Calculated properties

1. tetragonal NiPd in P4/nmm, 2/2 superlattice: PBEsol density of states N(E) averaged over approximately E_F ± 0.4 eV 1.423 states/eV per atom, degree of spin polarisation around E_F -49.93 %, largest local spin magnetic moment μ_spin 0.735 μ_B, Drude plasma energy ħω_p averaged over directions 5.996 eV, ħω_p,ab 6.241 eV, intraband plasma frequency ω_p (E ∥ c) 5.473 eV
2. MnP-type PdGe in Pnma: PBE density of states N(E) averaged over approximately E_F ± 0.4 eV 0.295 states/eV per atom